| formula | space group | theory | result |
|---|---|---|---|
| Sc4Rh7Sn6 | Im-3m | DFT (r2SCAN) | mean Bader charge on scandium atoms 1.63 e; mean Bader charge on rhodium atoms -0.97 e; mean Bader charge on tin atoms 0.05 e |
| Ni2P | Pnma | DFT (r2SCAN) | mean Bader charge on nickel atoms 0.22 e; mean Bader charge on phosphorus atoms -0.44 e |
| CaScZn17 | R3m | DFT (r2SCAN) | mean Bader charge on calcium atoms 1.35 e; mean Bader charge on scandium atoms 1.53 e; mean Bader charge on zinc atoms -0.17 e |
| Ac2BiNiO6 | C2/m | r2SCAN+U | mean Bader charge on bismuth atoms 2.09 e; mean Bader charge on nickel atoms 1.32 e; mean Bader charge on actinium atoms 2.28 e; mean Bader charge on oxygen atoms -1.33 e |